Crystal	Space group	Case	Functional	Remark	Result
an adlayer of atomic O on Al-terminated Ni2Al3(10-11)	-	1.21 nm² cell	rev-vdW-DF2	-	work function for an areal density of 0.8 adsorbates per nm² 3.90 eV; average net Bader charge on each adsorbate at 0.8 nm^-2 -1.78 e; work function for an areal density of 2.5 adsorbates per nm² 3.95 eV; average net Bader charge on each adsorbate at 2.5 nm^-2 -1.78 e; work function for an areal density of 4.1 adsorbates per nm² 3.82 eV; average net Bader charge on each adsorbate at 4.1 nm^-2 -1.78 e
bond-breaking step CH3CH2I* → C2H5* + I* on chlorine-precovered iridium (111), 7.8 Cl nm⁻²	-	cell cross-section 1.03 nm^2	harmonic transition-state theory on r2SCAN+rVV10//rev-vdW-DF2	the same calculation in rev-vdW-DF2 missed its lab check on clean surfaces' barriers; the barrier may be too high, as the path starts above the reactants' lowest state; the layer rearranges into a higher form than its reference, and a lower one may exist; the search may have missed a lower arrangement of the layer; a lower path, on which other bonds change too, may exist	log10(k_f/s⁻¹) at 200 °C -6.3; log10(k_f/s⁻¹) at 300 °C -2.9; log10(k_f/s⁻¹) at 400 °C -0.5; log10 γ (reaction probability per gas-phase collision with the surface, no blocking by the layer, 300 °C) -15.0
In at the Σ5 (001) twist GB in bcc Mo	-	solute concentration at the boundary of 1 atom/0.99 nm²	GGA-PBEsol	only its sign in r2SCAN was checked against measurements	change in ideal work of separation per segregant atom, Rice-Wang thermodynamic model, segregant remaining at its as-fractured site (negative if embrittling) -1.47 eV
baddeleyite-type HfO2	-	complex formed by Mg on the Hf site and S on the O site, charge +1, spin 1/2, on the O site with 3 Hf at a mean 2.08 Å, about C1 symmetry, nucleus: O with 3 Hf at 2.10 to 2.18 Å and 1 Mg at 2.13 Å, 2.92 Å from the atom with the most spin	HSE	this charge is never the stable one	isotropic hyperfine interaction with the oxygen-17 nucleus -7.67 MHz; uniaxial hyperfine constant b of the oxygen-17 nucleus (A∥ = a + 2b) -3.01 MHz; site spin magnetisation (Voronoi-cell integration) 0.018 electrons; s-projected spin magnetization within the atom's PAW sphere 0.001 electrons; spin-up minus spin-down p occupation in the atom's PAW sphere 0.014 electrons
bixbyite In2O3	Ia-3	Te on the O site, lowest-energy configuration for each charge state	DD-r2SCAN	not checked against measurements	(0/+2) CTL above the VBM 2.68 eV; pressure coefficient of the energy separation from the VBM up to the (+2/0) level 9 meV/GPa; linear pressure coefficient of E_CBM − ε(+2/0) 26 meV/GPa
Co(CH2CHCH2)(CO)3* + H* → Co(CO)3* + CH3CHCH2* step on the (100) surface of CoSi, Co/Si-terminated and precovered with 15.4 H per nm²	-	cell cross-section 1.56 nm^2	harmonic transition-state theory on optB88-vdW//rev-vdW-DF2	the same calculation in rev-vdW-DF2 missed its lab check on clean surfaces' barriers; an adsorbed state may be short-lived; the barrier may be too low, as DFT didn't follow the whole path; only an estimate, as no saddle converged; may be too fast, as any rise to the separated fragments isn't counted; further bonds break past the saddle	log10 k_fwd (s⁻¹ per site, unit coverages) at 200 °C 7.0; log10 k_fwd (s⁻¹ per site, unit coverages) at 300 °C 8.4; log10 k_fwd (s⁻¹ per site, unit coverages) at 400 °C 9.5
bare W(110)	-	Hf atom (bonded to 4 N) of intact adsorbed Hf(NEtMe)4, coverage 0.67 per nm²	RPBE ΔSCF on r2SCAN+rVV10 geometries	not checked against measurements; less sure for a transition metal in a compound	core-level Hf 4f7/2 binding-energy shift (relative to Hf bonded to 4 N in gaseous Hf(NEtMe)4, after adding the adsorbate-free surface's work function) -0.18 eV
a shorted capacitor of polar (Pca21) Hf0.5Zr0.5O2 (001) between W(110) electrodes	-	8 cation planes thick, ordered alloy, bcc W strained to fit the film, abrupt single-domain model, polarization counted from cubic fluorite, with Ta in place of all the outermost cations and 1/2 O added for each outermost cation at its top interface, polarized toward the top interface	PBEsol with a finer k-mesh on r2SCAN+rVV10 geometries	the same calculation in HSE06 missed its lab check	electron SBH at the interface on the head side of the polarization vector 1.09 eV
protonolysis reaction RhF6(g) + HCl(g) → RhClF5(g) + HF(g)	-	-	PBE0-D3(BJ)//ωB97X-D3(BJ)	the same calculation in ωB97M-V missed its lab check on transition metals' reaction enthalpies	enthalpy of reaction at 298 K -38.7 kJ mol⁻¹
Re3 cluster on Pt(111)	-	most stable of the structures adsorbed flat	r2SCAN+rVV10	the program warned about an electronic state	smallest Re-Re separation within the cluster 2.38 angstrom; distance to the nearest surface Pt atom 2.55 angstrom; sum of the Bader charges of the cluster atoms 1.36 e; net Hirshfeld spin moment of the cluster 1.0 Bohr magnetons; cluster–substrate binding energy excluding the relaxation of the detached cluster (positive = bound) 11.93 eV
Sn single atom on defective free-standing 1H-MoTe2 monolayer with one missing Mo atom	-	-	RPBE on r2SCAN+rVV10 geometries	not checked against measurements; a trap on the path costs more to leave; leaving the opening costs more	E_b for penetration through the sheet, from the landing site 0.76 eV
amorphous Si2N2O with 1.7 NH2, 3.4 OH and 3.4 NH per nm²	-	reaction NH2* + MeOH → OMe* + NH3 (surface group's replacement), slab area 1.18 nm² per cell	HSE06-D3(BJ)//r2SCAN+rVV10	not checked against measurements; its edge-sharing tetrahedra may be unusually reactive; one patch of a glass that a learned potential made	E(TS) − E(separated reactants) 0.43 eV; reverse barrier from an intermediate 1.26 eV
bare SnO2(110) in the rutile structure	-	ordered monolayer of the carboxylic acid C13H10O2 (R-COOH → RCOO* + H*, R = biphenyl-4-yl, H* on a surface anion)	rev-vdW-DF2	not checked against measurements; sensitive to the slab's thickness; a small difference, which magnifies errors	reaction energy per additional molecule as coverage goes from 2.33 to 3.11 nm⁻² (negative if favourable) -2.5 eV
TiSi2	Cmcm	Pd in solid solution, element-rich limits at μ_i = μ_i(pure element) or where a vacancy formation energy reaches zero, other compounds neglected	optB86b-vdW on r2SCAN geometries	not checked against measurements	equilibrium interstitial diffusion activation energy Q in the Ti-rich limit, measured from its lowest-energy site 5.53 eV; equilibrium interstitial diffusion activation energy Q in the Si-rich limit, measured from its lowest-energy site 4.68 eV
atomic Ir adsorbed on Al/Ir-terminated IrAl(110) precovered with 6.8 Al(CH3) per nm²	-	1.02 nm² cell	r2SCAN+rVV10//rev-vdW-DF2	the same calculation in rev-vdW-DF2 missed its lab check on clean surfaces; the layer rearranges into a higher form than its reference, and a lower one may exist	ΔE_form vs. Ir(s) -0.27 eV; coverage-induced change in adsorption energy from the clean surface (positive if weaker) -2.09 eV
amorphous In-Zn-O with In:Zn = 5:1	-	O atom (neighbours Zn at 2.08 Å (which has 4 O), In at 2.09 Å (5 O), In at 2.17 Å (5 O), In at 2.37 Å (6 O)), quenched sample no. 1, free of defects, convolved with a 1 eV broadening function, energies calibrated on the observed peak of ZnO	r2SCAN with a full core hole	not checked against measurements; a learned potential made the glass	O K-edge XAS peak cross-section (1st of 3 peaks) 1.22 Mb; X-ray absorption cross-section σ at the 2nd of 3 O K-edge peaks 0.87 Mb; O K-edge XANES intensity at the top of peak 3 of 3 (as a cross section) 0.36 Mb
O-vacancy defect near the interface of an amorphous La2O3 film on amorphous SiO2	-	2-coordinated site (all Si) in a-SiO2, 4.4 Å away from interface 1, E_F at the top of the a-La2O3 valence band, μ set by molecular O2	HISS	one site in one model; includes a wider rearrangement of the stack; not converged with the cell's size; an unsure charge correction; not checked against measurements	ΔH_f (q = +2) 0.17 eV; ΔH_f (q = +1) 2.75 eV
H2O2 oxidation of the Si-Si bond in SiF3-SiF3, a cluster model of silicon, in water	-	3 additional explicit water molecules, 1 M etchant, stepwise oxidation, alternative to the lowest pathway found	ωB97M-V/SMD//B3LYP-D4	this method missed its lab check	ΔG‡(25 °C, largest rise from reactants or any earlier minimum) 19.6 kJ mol⁻¹
4H-SiC	P63mc	F on C's site next to vanadium (V, which isn't a vacancy) on Si's site, 4H polytype, charge -1, spin 3/2, on the hexagonal site of Si and the quasi-cubic site of C, about Cs symmetry	PBEsol on HSE06 geometries	-	net unpaired spin on all carbon atoms combined 0.31 electrons; net unpaired spin on all fluorine atoms combined 0.08 electrons; net unpaired spin on all silicon atoms combined 0.58 electrons; net unpaired spin on all vanadium atoms combined 2.03 electrons
reaction TaCp(NH)* → Ta(NH)* + (Cp)* on N-terminated ε-TaN(10-11)	-	-	harmonic transition-state theory on optB88-vdW//rev-vdW-DF2	the same calculation in rev-vdW-DF2 missed its lab check on barriers; the saddle has no imaginary mode on a rigid slab; a much lower path may exist	log10(k_f/s⁻¹) at 200 °C -15.0; log10(k_f/s⁻¹) at 300 °C -10.2; log10(k_f/s⁻¹) at 400 °C -6.9; log10 of the backward rate constant in site⁻¹ s⁻¹ at 300 °C and unit coverages -3.1
α-cristobalite SiO2(101) with 4.9 single silanols per nm²	-	band of the Si-O stretch of OH bonded to Si (mixed with the motion of the slab's own bonds; bend of OH bonded to Si; 2 modes per cell) at the reacting site before the step O-SiMe3* + InMe3 → O-InMe2* + SiMe4 (earlier: SiMe3(NMe2) binds at O-H and loses NMe2 as HNMe2), 1.6 nm² cell	GGA-PBEsol	not checked against measurements	per-cell infrared absorption intensity for light polarized normal to the surface 2.8 km/mol
Ti2CN	I41/amd	Hf diffusion via vacancies, atomically ordered alloy, impurity substituting for titanium and paired with a vacant titanium site	r²SCAN	not checked against measurements; activation energies built on it missed their lab check	migration barrier E_m (∥ [100]) 4.67 eV; E_m (3D), upper bound 5.28 eV; E_saddle,max (solute hops) − E_min (solute–vacancy pair) 4.45 eV
hydroxylated hexagonal La2O3(0001) with a surface OH concentration of 10.0 × 10¹⁴ cm⁻²	-	Hf atom (in C7H12HfNO; bonded to O, N and 5 C, and to 3 O of the surface) of the adsorbed product of the step O-Hf(C5H5)(NMe2)2* + H2O → O-Hf(C5H5)(NMe2)(OH)* + HNMe2 (earlier: HfCp(NMe2)3 binds at O-H and loses NMe2 as HNMe2), adsorbed at a surface density of 0.83 × 10¹⁴ per cm²	r2SCAN+rVV10	one of several forms of this termination; the surface is metastable, as it has a lower form; the product may have lower forms	Hf–O bond length 2.12 angstrom; Hf–N bond length 2.22 angstrom; minimum bond distance r_min(Hf–C) 2.61 angstrom; largest bond length d(Hf–C) 2.68 angstrom; minimum Hf–O bond distance to the substrate 2.01 angstrom; maximum bond length r_max(Hf–O_surf) 2.29 angstrom
the reaction NiCp(NO)* → Ni(NO)* + (Cp)* on Si-terminated NiSi2(111) precovered with 15.6 Ni per nm²	-	1.15 nm² cell	rev-vdW-DF2	this method missed its lab check on clean surfaces' barriers; the surface itself rearranges	forward barrier E_a,fwd, referenced to the adsorbed reactant 0.55 eV; apparent activation barrier, referenced to the gas-phase reactant -2.04 eV